DFT results

cubic perovskite BaTiO3 by WC => calculated band gap 1.75 eV [lab value: band gap = 3.41 eV (thermal gap from high-temperature equilibrium conductivity (above 600 C), conductivity minimum vs PO2)]
orthorhombic Pt3Ta2Se8 (space group Pbam, No. 55), (001) biaxial strain, ε_∥ = -3%, ε_⊥ = 0 by PBEsol => mean distance to the nearest neighbour 2.467 Å, shortest distance from Pt to its first shell of neighbours 2.407 Å, longest distance from Pt to its first shell of neighbours 2.868 Å
α-GeTe (space group R3m, No. 160) by HSE06 => calculated smallest direct gap 0.733 eV
LaBeSbO (space group P4/nmm) by LDA => mean electron mass 0.40 electron masses
CsCl-type MnRh by PBE => spin polarisation near the Fermi level 80.34 %, shear modulus (Hill average) 85.36 GPa, Young's modulus (Hill average) 222.1 GPa, elastic constant C11 266.2 GPa, elastic constant C12 145.7 GPa, elastic constant C44 107.7 GPa
orthorhombic Na2NiO2 (space group Immm, No. 71), uniaxially strained by +1% along [100] by PBEsol => lowest optical phonon at the zone centre (negative if imaginary) 140.3 cm⁻¹
LiNbO3-type LiTaO3, uniaxially strained by +0.75% along [11-20] by PET-MAD-S 1.6+D3(BJ) (machine-learned potential) => energy relative to the unstrained cell 0.354 meV/atom, uniaxial stress, positive in tension 1.498 GPa
FeBr2, sheet, +4% biaxial strain in its plane by HSE06 => largest spin moment on one atom 3.634 μB
monoclinic ZnAl6SiN8 (space group Pm, No. 6), under biaxial strain of -1.5% in the (010) plane by r2SCAN => calculated smallest direct gap 4.473 eV
SnO, 2D form, uniaxial strain of +4% in the sheet plane, transverse to the shortest primitive vector, no Poisson relaxation by HSE06@PBE => electron affinity 2.70 eV
tetragonal SnWO5 (space group I4mm, No. 107) by PW91 => energy of formation -1.65 eV per atom
ZrIrSi (space group Pnma) by optB88-vdW => density of states within about 0.4 eV of the Fermi level 0.558 states/eV per atom
tetragonal In3As2Sb (space group I-4m2, No. 119) by PET-OMAD-S (machine-learned potential) => elastic constant C44 29.35 GPa, Poisson's ratio (Hill average) 0.303, Vickers hardness (empirical estimate) 3.293 GPa, longitudinal speed of sound in a polycrystal 3.702 km/s, transverse speed of sound in a polycrystal 1.968 km/s, elastic Debye temperature 210.1 K
monoclinic Ag (space group C2/m, No. 12), under biaxial strain of -2.4% in the (001) plane by WC => density of states within about 0.2 eV of the Fermi level 0.273 states/eV per atom, mean Fermi velocity 13.95 10⁵ m/s
HfZrN2 (space group P-6m2), +2.25% biaxial strain in the (10-10) plane, other dimensions held by vdW-DF-C09 => density of states within about 0.2 eV of the Fermi level 0.286 states/eV per atom, energy relative to the unstrained cell 23.12 meV/atom, mean in-plane stress, positive in tension 13.25 GPa
tetragonal CdGa2S4 (space group I-4, No. 82) by PBE => calculated band gap 2.36 eV [lab value: band gap = 3.44 eV (298 K, direct; nature of gap disputed, absorption)]